First-principles data

- 0.25 ML O(hcp)/Ru(0001)-(2×2), surface Ru atom (bonded to 9 Ru, and to O of the adsorbate; 1.1 Å below the adsorbate-free surface's top heavy atom) beside intact adsorbed WOCl4, coverage 0.99 × 10¹⁴ cm⁻²: r²SCAN+rVV10 (remark: at best metastable, as a reacted form is lower) shortest bond length Ru-Ru 2.61 Å, longest bond length Ru-Ru 2.74 Å, bond length Ru-O (to the adsorbate) 2.20 Å